First-principles data

- CuAu-ordered Ga2PAs [P-4m2]: GFN1-xTB (tight binding) lowest q = 0 optical phonon frequency ν_opt (minus sign if imaginary) 75.30 cm-1
- SrTiO2Se [Pmm2, orthorhombic]: LDA lowest q = 0 optical phonon frequency ν_opt (minus sign if imaginary) -127.4 cm-1
- 1T-NiTe2 [P-3m1, trigonal], +1% (0001) biaxial strain: LDA lowest q = 0 optical phonon frequency ν_opt (minus sign if imaginary) 83.69 cm-1
- LaLuO3 [P3m1, trigonal], uniaxial strain ∥ [0001]: +1%: PBEsol lowest q = 0 optical phonon frequency ν_opt (minus sign if imaginary) 98.02 cm-1, mean high-frequency relative permittivity 4.763, n_avg (long-wavelength limit, mean over directions) 2.182, double refraction (n_e − n_o) -0.038
- Zn5STe4 [R3m, rhombohedral]: PET-OMat-S (machine-learned potential) lowest q = 0 optical phonon frequency ν_opt (minus sign if imaginary) 28.49 cm-1
- NiAl [R-3m, rhombohedral]: EAM (force field) lowest q = 0 optical phonon frequency ν_opt (minus sign if imaginary) 196.0 cm-1
- CdHg3SeTe3 [Pmm2, orthorhombic]: MACE-MPA-0 (machine-learned potential) lowest q = 0 optical phonon frequency ν_opt (minus sign if imaginary) 22.91 cm-1
- Hg2SSe [P3m1, trigonal]: Stillinger-Weber (force field) lowest q = 0 optical phonon frequency ν_opt (minus sign if imaginary) 23.63 cm-1
- Y4PO4Cl [C2/m]: SevenNet-l3i5 (machine-learned potential) lowest q = 0 optical phonon frequency ν_opt (minus sign if imaginary) 36.74 cm-1
- NbAl2 [I4/mmm, tetragonal], at p = 9 GPa: PBEsol lowest q = 0 optical phonon frequency ν_opt (minus sign if imaginary) 248.5 cm-1
- Ru2GeSi [P21, monoclinic]: PBEsol lowest q = 0 optical phonon frequency ν_opt (minus sign if imaginary) 135.7 cm-1
- MnCoPt3Ni3 [Pmm2]: PET-OMat-S (machine-learned potential) lowest q = 0 optical phonon frequency ν_opt (minus sign if imaginary) 84.60 cm-1
- TaNb2N3 [R32, rhombohedral], -3% (0001) biaxial strain: PBE lowest q = 0 optical phonon frequency ν_opt (minus sign if imaginary) 249.0 cm-1
- La4Y2O9 [R3], -0.5% biaxial strain in the (0001) plane: PBEsol lowest q = 0 optical phonon frequency ν_opt (minus sign if imaginary) 89.02 cm-1
- B7N6P [I-4m2, tetragonal]: PET-OMAD-S (machine-learned potential) lowest q = 0 optical phonon frequency ν_opt (minus sign if imaginary) 243.5 cm-1
- fluorite-type SnO2 [Fm-3m], on the lattice of ZrO2: PBE lowest q = 0 optical phonon frequency ν_opt (minus sign if imaginary) 319.7 cm-1
- CdHgI4 [P-4m2, tetragonal]: PBE+D3(BJ) lowest q = 0 optical phonon frequency ν_opt (minus sign if imaginary) 16.73 cm-1, mean high-frequency relative permittivity 5.349
- HfO2 [Pca21, orthorhombic], +1.6% strain along the [010] axis, no transverse cell relaxation: PBEsol lowest q = 0 optical phonon frequency ν_opt (minus sign if imaginary) 118.5 cm-1, mean high-frequency relative permittivity 5.075, n_avg (long-wavelength limit, mean over directions) 2.253 [lab value: unstrained HfO2 (phase not stated): electronic permittivity = 4 (from refractive index squared), refractive index = 1.95 (infrared)]
- KLiNb2O6 [R3, rhombohedral]: WC lowest q = 0 optical phonon frequency ν_opt (minus sign if imaginary) 61.10 cm-1
- Zr4CrC2N3 [I4/mmm, tetragonal]: SevenNet-0 (machine-learned potential) lowest q = 0 optical phonon frequency ν_opt (minus sign if imaginary) -235.5 cm-1
- Al5GaN6 [P31m, trigonal], uniaxial strain ∥ [0001]: -3%: PBEsol lowest q = 0 optical phonon frequency ν_opt (minus sign if imaginary) 207.4 cm-1, mean high-frequency relative permittivity 4.709, n_avg (long-wavelength limit, mean over directions) 2.170, double refraction (n_e − n_o) 0.039
- TiCuW2 [R3m, rhombohedral]: PET-OMat-S (machine-learned potential) lowest q = 0 optical phonon frequency ν_opt (minus sign if imaginary) -62.73 cm-1
- Ta2O5 [Cmmm, orthorhombic], uniaxial strain ∥ [100]: -1.5%: PET-OMAD-S (machine-learned potential) lowest q = 0 optical phonon frequency ν_opt (minus sign if imaginary) 18.97 cm-1
- Li2MgPb [Fm-3m, cubic], in the Li2CdPb lattice: r²SCAN lowest q = 0 optical phonon frequency ν_opt (minus sign if imaginary) 124.7 cm-1